{"compound": "half-SH, half-H terminated Ge(100)-(2×1) surface (one of each per dimer, every SH on the same side of the row)", "system": "etch step (*Ge)2(*GeH)Ge(SH) + HF(g) + H2O(g) → (*Ge)2(*GeH)GeF + H2O(g) + H2S(g) (HF replacing SH, with H2O as the proton's relay), at a site where one Ge atom starts bonded to S at 2.26, Ge at 2.45, Ge at 2.46, Ge at 2.50 Å, 1.28 nm² cell", "method": "r²SCAN+rVV10", "zero-point vibrational energy correction to the barrier from the adsorbed state [eV]": -0.10, "zero-point energy correction to the transition-state energy, relative to the separated reactants [eV]": 0.07, "ZPE correction to ΔE_coads of both molecules before reaction [eV]": 0.17, "ZPVE correction to ΔE_rxn (separated products relative to separated reactants) [eV]": -0.05}
{"compound": "α-cristobalite SiO2(101) surface with 4.9 single silanol groups/nm²", "system": "reaction O-Si(OEt)3* + N2H4 → O-Si(OEt)2(NHNH2)* + EtOH (co-reactant's ligand exchange; following O-H* + Si(OEt)4 → O-Si(OEt)3* + EtOH; the grafted Si is bonded to one O of the surface), 1.63 nm² cell", "method": "r²SCAN+rVV10", "ΔE_ZPE for the forward barrier from the adsorbed state [eV]": -0.09, "zero-point energy correction to the transition-state energy relative to the separated reactants [eV]": -0.02, "change in zero-point energy upon adsorption, before any reaction [eV]": 0.08, "ZPE contribution to ΔE_rxn (separated products relative to separated reactants) [eV]": 0.02}